Crystal	System	Theory	Remark	Result
the reaction CH3CHCH* → CH3CCH* + H* on Co/Si-terminated CoSi2(110)	-	rev-vdW-DF2	this method missed its lab check	E_a from the adsorbed reactant 0.77 eV
CH2C(C)CHO(ads) → CH2C(C)CO(ads) + H(ads) on the Ru(10-15) surface	-	r2SCAN+rVV10//rev-vdW-DF2	the same calculation in rev-vdW-DF2 missed its lab check	E_a from the adsorbed reactant 0.43 eV
reaction Al(EtCp)Cl* → Al(EtCp)* + Cl* on Al/Ni-terminated NiAl(110)	-	RPBE//rev-vdW-DF2	-	E_a from the adsorbed reactant 0.12 eV
CH3OH(ads) → CH3O(ads) + H(ads) on the Ir(211) surface	-	optB88-vdW//rev-vdW-DF2	the same calculation in rev-vdW-DF2 missed its lab check	E_a from the adsorbed reactant 0.57 eV; TS energy vs. gas-phase reactant -0.36 eV
the reaction SiCl2N(C(CH3)(NCH(CH3)2))(CH(CH3)2)* → iPr-amd* + SiCl2* on Co/Si-terminated CoSi(100)	iPr-amd: N,N'-diisopropylacetamidinate	optB88-vdW//rev-vdW-DF2	the same calculation in rev-vdW-DF2 missed its lab check	E_a from the adsorbed reactant 0.20 eV
reaction SiH4* → SiH3* + H* on Ni/Si-terminated NiSi(111) precovered with 1.9 acac per nm²	1.54 nm² cell, acac: acetylacetonate	rev-vdW-DF2	this method missed its lab check on clean surfaces' barriers	E_a from the adsorbed reactant 0.23 eV; activation energy of the reverse reaction from the separately adsorbed products 1.25 eV; TS energy vs. gas-phase reactant -0.08 eV
the reaction cyclo[CH(O)CHCHCHCHCH]* → C6H6* + O* on Rh(211)	-	optB88-vdW//rev-vdW-DF2	the same calculation in rev-vdW-DF2 missed its lab check	E_a from the adsorbed reactant 0.61 eV
dissociation of cyclo[CH(SiCl)CHCHCHCH]* into cyclo[CH(Si)CHCHCHCH]* and Cl* on the Si-terminated (112) surface of tetragonal MoSi2	-	optB88-vdW//rev-vdW-DF2	the same calculation in rev-vdW-DF2 missed its lab check; the surface itself rearranges	E_a from the adsorbed reactant 0.56 eV
CH3I(ads) → CH3(ads) + I(ads) on the Co(0001) surface	-	r2SCAN+rVV10//rev-vdW-DF2	the same calculation in rev-vdW-DF2 missed its lab check	E_a from the adsorbed reactant 0.25 eV; TS energy vs. gas-phase reactant -0.82 eV
reaction Mo(PhEt)2* → Mo(cyclo[C(CHCH3)CHCHCHCHCH])(PhEt)* + H* on Mo(110) precovered with 9.1 H per nm²	1.75 nm² cell, PhEt: ethylbenzene	optB88-vdW//rev-vdW-DF2	the same calculation in rev-vdW-DF2 missed its lab check on clean surfaces' barriers	E_a from the adsorbed reactant 0.37 eV; transition-state destabilization relative to the clean surface, both energies referenced to the gas (positive = less stable) 0.21 eV
the reaction CH3N(CH3)CH2C(CH3)(O)O* → CH3N(CH2)CH2C(CH3)(O)O* + H* on Cu(111)	-	rev-vdW-DF2	this method missed its lab check	E_a from the adsorbed reactant 0.92 eV
reaction C2H6* → 2 CH3* on Al-terminated θ-CuAl2(001)	-	rev-vdW-DF2	this method missed its lab check	E_a from the adsorbed reactant 2.76 eV; TS energy vs. gas-phase reactant 2.55 eV
the reaction Ni(iPr-dad)2* → Ni(iPr-dad)* + iPr-dad* on Si-terminated NiSi2(111)	iPr-dad: 1,4-diisopropyl-1,4-diazabutadiene	RPBE//rev-vdW-DF2	the path may rise further; only an estimate, as no saddle converged; the reactant is unbound in this method, so this means little	E_a from the adsorbed reactant 0.96 eV
the reaction SiClI2* → SiClI* + I* on Ru/Si-terminated CsCl-type RuSi(110)	-	RPBE//rev-vdW-DF2	-	E_a from the adsorbed reactant 0.45 eV
CH2N_ads → CH2_ads + N_ads on silicon-terminated Mo3Si(110)	-	RPBE//rev-vdW-DF2	-	E_a from the adsorbed reactant 1.50 eV
decomposition of chemisorbed or physisorbed CHNH2 to surface-bound CHNH and H on Al/Ir-terminated IrAl(110)	-	RPBE//rev-vdW-DF2	-	E_a from the adsorbed reactant 1.05 eV